Computed values

crystal & space group & measured & theory & result \\
\hline
thallium(I) fluoride & R$\bar{3}$ & TlF (Pbcm): formation enthalpy -312.5 kJ/mol, or -1.619 eV/atom (298 K) & r2SCAN+rVV10 & formation energy -1.8 eV/atom \\
SrMnIrO$_{6}$ & P$\bar{3}$1c & - & DFT-r2SCAN & volume 13 Å³/atom \\
HfTiN$_{2}$Cl$_{2}$ & P2$_{1}$/m & - & r2SCAN+rVV10 & density 5.66 g/cm³; energy above competing phases 19 meV/atom; cohesive energy 5.99 eV/atom \\
CsAuTeS$_{2}$ & C2/c & - & r2SCAN+rVV10 & volume 31 Å³/atom \\
Li$_{2}$BeO$_{2}$ & Amm2 & - & r2SCAN+rVV10 & net magnetic moment 0.0 μB/atom \\
RbFe$_{2}$F$_{6}$ & Imm2 & - & r2SCAN+U & largest atomic moment 4.07 μB; magnetisation 0.09 T; lead of parallel spins over the best other order -81.7 meV per magnetic atom \\
Cs$_{2}$Sc$_{3}$F$_{11}$ & Pmmm & - & DFT-r2SCAN & formation energy -4.0 eV/atom \\
PaSnSb & P4/nmm & - & r2SCAN+rVV10 & shear modulus 49 GPa; Young's modulus 124 GPa \\
CsLaBr4 & R-3m & - & HSEsol & net magnetic moment 0.0 μB/atom \\
Cs2KYBr6 & P4_2/m, #84 & - & r2SCAN+rVV10 & density 4.06 g/cm³; energy above competing phases 4 meV/atom; cohesive energy 3.70 eV/atom \\
layered LiMoO$_{2}$ & R$\bar{3}$m & - & DFT-r2SCAN & formation energy -2.0 eV/atom \\
manganese dioxide & Pbcn & - & DFT-r2SCAN & shear modulus 146 GPa; Young's modulus 365 GPa \\